DFT-LDA predicts that KNaCu2Te2 (11-20) (space group P-3m1, No. 164) (11.0 Å thick film) has an E_vac − E_VBM of 4.3 eV.
MACE-MPA-0 (machine-learned potential) gives MgYSn2 (space group I4/mmm, No. 139) a bulk modulus of 49 GPa.
HSE06 hybrid DFT gives neutral antisite Ge on the W sublattice (next to 3 Ge and 7 Si) in W3Mo2GeSi9 (space group Fmm2, No. 42) (supercell size: 45 atoms) an average DOS within approximately ±0.4 eV of the Fermi level of 0.153 states/eV per atom.
r2SCAN meta-GGA predicts that the (010) surface of CsKC2 (space group Pnma) (11.7 Å film) has an electron affinity (EA) of 0.5 eV.
HISS gives a neutral Pa vacancy in Pa3P4 (space group I-43d) (28-atom cell) an average DOS within approximately ±0.4 eV of the Fermi level of 0.618 states/eV per atom.
HSE06 hybrid DFT predicts that a neutral Zr vacancy in Zr2TiGeO8 (space group C2/m) (36-atom cell) has an average nearest-neighbor outward relaxation at the defect site of 0.200 Å and a largest atomic shift in the host crystal of 0.486 Å.
PET-OMat-S (machine-learned potential) gives ZrRhAs (10-10) (space group P-62m, No. 189) (17.2 Å thick film) a specific surface energy of 1.7 J/m^2.
r2SCAN meta-GGA gives LaZnSi (space group Cmcm, No. 63) an atomic volume of 23 Å^3/atom.
HSE06 hybrid DFT gives Mg6InGa5 (010) (space group C2/m, No. 12) (12.9 Å thick film) (remark: doubtful) an average DOS within approximately ±0.2 eV of the Fermi level of 0.332 states/eV per atom.
r2SCAN meta-GGA gives Sc substituting for Fe in rhombohedral BiFeO3 (space group R3c) (1 in 8) a unit-cell parameter a of 5.602 Å, a lattice constant c of 13.96 Å, an average distance from the dopant site to its 6 nearest neighbors of 2.099 Å and a relative variation of the volume per atom of 1.516 %.
HSE06 hybrid DFT gives Te at the P position (site 2 of 3) in Al5P3AsSb (space group R3m, No. 160) (substitution level 1/12) (remark: doubtful) a net magnetic moment of the simulation cell (spin only) of 0.000 μ_B and a highest spin moment of any atom of 0.000 μ_B.
r2SCAN meta-GGA gives Hf2Ir2CoNiAl2 (space group P-4m2, No. 115) a unit-cell parameter a of 4.380 Å and a lattice constant c of 6.194 Å.